With r2SCAN, we obtain for Mn2Pd5Sn (Pbam) a theoretical density of 10.14 g/cm^3, an energy above the convex hull of competing phases of 3 meV/atom, an E_coh of 4.30 eV/atom and a density of states at the Fermi level of 0.20 per eV per atom.